Computed values

amorphous In-Ga-Zn oxide (In:Ga:Zn = 1:1:2), H that isn't a hydroxyl's at an O vacancy holding one H (charge 0; with one electron trapped on metals)
functional: r2SCAN
remark: not checked against measurements; a learned potential made the glass; such forms are almost never the stable ones; some sites may ionize in a larger cell; some sites have a separate and much higher structure than the next lower charge's
a_iso(¹H), mean of 4 sites with 2 Zn bonded: 25 MHz